First-principles data

| Crystal | Symmetry | System | Method | Remark | Result |
|---|---|---|---|---|---|
| Mo3Al | Pm-3n | dissolved Cd, rich limits set by the pure elements or spontaneous vacancies, ignoring other compounds | r2SCAN | this method missed its lab check; this route is in doubt | equilibrium activation energy Q for diffusion via Mo vacancies in the Mo-rich limit, measured from its lowest-energy site 7.08 eV; activation energy for Mo-vacancy-mediated diffusion at equilibrium under Al-rich conditions, referenced to the most stable site 5.44 eV |
| cubic trimolybdenum silicide | #223 | Rh solute, element-rich limits at μi = μi(pure element) or where a vacancy formation energy reaches zero, other compounds neglected | r2SCAN | this method missed its lab check; this route is in doubt | equilibrium activation energy Q for diffusion via Mo vacancies in the Mo-rich limit, measured from its lowest-energy site 5.13 eV; activation energy for Mo-vacancy-mediated diffusion at equilibrium under Si-rich conditions, referenced to the most stable site 3.99 eV |